First-principles data

Formula & Symmetry & System & Theory & Result \\
\hline
tellurite (tellurium dioxide) & - & at 6 GPa & rev-vdW-DF2 & reciprocal of the direction-averaged inverse hole effective mass 0.713 m0 \\
Ir$_2$NbVO$_8$ & Pmmm & - & BLYP & total magnetic moment per atom 0.06 Bohr magnetons per atom \\
LuCo$_5$ & P6/mmm & - & PBEsol & ΔE$_f$ -0.10 eV/atom \\
Lu$_3$Rh$_2$Pt & P4/mmm & - & LDA & calculated E$_{gap}$ 0.00 eV \\